Calculated properties

PBE+D3(BJ) predicts that VNb3S4Se4 (P-3m1) (+2% biaxial strain in the (0001) plane) has an average DOS within approximately ±0.4 eV of the Fermi level of 0.589 states/eV per atom, a degree of spin polarisation around EF of 8.38 %, a maximum local spin moment of 0.817 Bohr magnetons, a strain energy of 7.045 meV per atom and a mean in-plane stress σ∥ (positive = tensile) of 2.992 GPa.
PW91 predicts that ordered W₀.₇₅Mo₀.₂₅ (P2/m) has an average DOS within approximately ±0.4 eV of the Fermi level of 0.536 states/eV per atom.